PBE predicts that hafnium tungsten oxide (HfW3O8) (P1, #1) (remark: doubtful: the cell and its end members may not have kept one structure) has a mixing energy relative to HfO2 and WO2 in the P21/c structure of 70.30 meV atom⁻¹.